Formula; Case; Method; Remark; Electronic energy difference E(quintet) − E(triplet) [eV]
gaseous MnCp(CO)(NCMe); name: (acetonitrile)(carbonyl)(cyclopentadienyl)manganese; B2GP-PLYP-D3(BJ)//ωB97X-D3(BJ); "a ground state's spin is unsure; spin-contaminated"; 0.33